According to DFT-PBEsol, a (1 0 0)-oriented surface of Hf$_{2}$TaC$_{3}$ (hafnium tantalum carbide) (space group C2/m) (20.4 Å film) has an E$_{surf}$ of 1.85 J m⁻².
According to DFT-r2SCAN, a 2D form of NbWS$_{2}$Te$_{2}$ (remark: doubtful) has a density of electronic states g(E) within roughly 0.4 eV on either side of the Fermi level of 0.469 states/eV per atom.
According to DFT-PBE, In$_{3}$AlGa$_{2}$P$_{3}$As$_{3}$ (space group P31m) has a unit cell dimension a of 7.126 angstrom and a c-axis lattice parameter of 6.823 angstrom.
According to DFT-PBEsol, a (11$\bar{2}$0)-oriented surface of Pd-Ni-Bi compound PdNiBi$_{2}$ (space group P$\bar{3}$m1) (8.4 Å film) has an avg. NN distance r$_{NN}$ of 2.640 angstrom, a film thickness t from the outermost nuclear positions of 6.300 angstrom and a separation of the closest pair of atoms of 2.580 angstrom.
At the DFT (LDA) level, a (1 1 0)-oriented surface of NiCuSe$_{2}$S$_{2}$ (space group P2/m) (5.8 Å film) shows a workfunction of 5.14 eV.
At the DFT-PBEsol level, the O$_\text{N}$ defect (site 2 of 6) in InAlN$_{2}$ (indium aluminum nitride) (space group P3m1) (1 in 18) shows a calculated HOMO-LUMO energy gap ΔE$_{HL}$ of 0.000 eV.
At the DFT-PBEsol level, a (1 1 0)-oriented surface of RbKCl$_{2}$ (rubidium potassium chloride) (space group P4/mmm) (12.5 Å film) (remark: doubtful: it includes the strain energy of another functional's geometry) shows an E$_{surf}$ of 0.10 J m⁻².
At the DFT (LDA) level, the In$_\text{Hg}$ defect in HgZnSTe (space group R3m) (1 in 7) (remark: doubtful: it includes the strain energy of another functional's geometry) shows a substitutional energy of -0.14 eV.
At the DFT (LDA) level, the P$_\text{S}$ defect (site 2 of 3) in Cd$_{8}$S$_{7}$Se (space group Cmmm) (7.14% P) (remark: doubtful: the moment doesn't fit the electron count, so bands are partly filled on this k-mesh) shows a calculated HOMO-LUMO energy gap ΔE$_{HL}$ of 0.000 eV.
At the SevenNet-l3i5 (machine-learned potential) level, a (11$\bar{2}$0)-oriented surface of Co-Ru compound CoRu (space group R$\bar{3}$m) (6.4 Å film) shows an E$_{surf}$ of 2.78 J m⁻².
According to r2SCAN+SOC, ZrMoW$_{2}$Te$_{8}$ (zirconium molybdenum tungsten telluride) (space group Pm) (remark: doubtful: it includes the strain energy of another functional's geometry) has a ΔE$_{f}$ of -0.27 eV/atom.
According to BLYP, the (001) surface of B20 MnSi (space group P213) (8.9 Å film) has a calculated band gap of 0.00 eV. Experiment gives bulk MnSi (P213) a band gap of 0 eV (a metal, no gap).
According to DFT-PBEsol, the Cu$_\text{Fe}$ defect in a sheet of iron thiogallate (1 in 4) has a substitutional energy of -0.02 eV.
According to DFT-HSE06, a (1 0 0)-oriented surface of BiSbSe$_{3}$ (space group Pnma) (11.6 Å film) has an E$_{vac}$ − E$_{CBM}$ of 4.25 eV.
At the DFT-PBE level, the (110) surface of half-Heusler LuPtBi (space group F-43m) (11.8 Å film) shows an avg. NN distance r$_{NN}$ of 2.825 angstrom, a film thickness t from the outermost nuclear positions of 9.925 angstrom and a separation of the closest pair of atoms of 2.698 angstrom.
At the GFN1-xTB (tight binding) level, Ge$_{7}$Si$_{5}$ (space group P3m1) shows a calculated largest gap near E$_{F}$ of 0.272 eV and a calculated HOMO-LUMO energy gap ΔE$_{HL}$ of 0.272 eV.
At the DFT-PBEsol level, the (110) surface of zinc-blende CdS (space group F-43m) (14.4 Å film) shows an E$_{surf}$ of 0.43 J m⁻².
At the DFT (LDA) level, a neutral Hf vacancy in TiHfCN (space group R3m) (28-atom cell, from the pure elements) (remark: doubtful: it includes the strain energy of another functional's geometry) shows a formation energy of 6.44 eV.
According to DFT-PBEsol, a (1 1 1)-oriented surface of fluorite-type strontium chloride (space group Fm$\bar{3}$m) (16.0 Å film) (remark: doubtful) has a separation of the closest pair of atoms of 2.974 angstrom.
According to DFT (LDA), a 2D form of beta-gallium selenide (3 layers) has an IP of 5.46 eV. Measurements on GaSe (phase not stated) find an ionisation energy of 5.4 eV.
At the DFT-r2SCAN level, Nb substituting for Zr (8-fold site) in Zr3TiO8 (space group I-42m) (1 in 12) (remark: doubtful: two programs disagree under PBEsol) shows a maximum local spin moment of 0.768 μB.
At the optB86b-vdW level, a (1 0 0)-oriented surface of B27 titanium monosilicide (9.7 Å film) shows a workfunction of 3.18 eV.
At the PBE+D3(BJ) level, a 2D form of Ga$_{2}$TeSe (space group P$\bar{3}$m1) (1 layer) (remark: doubtful) shows an E$_{vac}$ − E$_{CBM}$ of 3.81 eV.
At the DFT-r2SCAN level, Zn substituting for Ga in Ag3Ga (space group Pm-3m) (1 in 8) shows a substitutional energy of -0.18 eV.